DFT results

A (130)-oriented surface of ScCuBaTe₃ in Cmcm (against: TiO2) was studied in band alignment (HSE06, as a correction to r2SCAN+rVV10) (remark: about 0.9 eV more on a face of like energy), where its VBO relative to rutile TiO₂ (HSE06, positive for a VBM below that of the rutile) equals -4.21 eV and its HSE06 minimum band offset relative to rutile TiO₂ equals -4.21 eV. Within band alignment (HSE06, as a correction to r2SCAN+rVV10), the (112) surface of RbTlPdI4 in P4/mmm (against: TiO2) (remark: about 1.2 eV less on a face of like energy) is found to have a VBO relative to rutile TiO₂ (HSE06, positive for a VBM below that of the rutile) of -2.12 eV and a HSE06 minimum band offset relative to rutile TiO₂ of -2.12 eV.